DFT results

When HCl on Ir(111) is calculated with rev-vdW-DF2 (remark: this method missed its lab check on binding energies), the ΔG_ads (harmonic approximation, 200 °C, 10 Pa) is 0.68 eV, the ΔG_ads (harmonic approximation, 300 °C, 10 Pa) is 0.86 eV and the ΔG_ads (harmonic approximation, 400 °C, 10 Pa) is 1.05 eV.
When Al(C₂H₅)Cl₂ on the Al/Ni-terminated (110) surface of NiAl is calculated with rev-vdW-DF2 (remark: this method missed its lab check on binding energies), the ΔG_ads (harmonic approximation, 200 °C, 10 Pa) is -0.31 eV, the ΔG_ads (harmonic approximation, 300 °C, 10 Pa) is -0.04 eV and the ΔG_ads (harmonic approximation, 400 °C, 10 Pa) is 0.23 eV.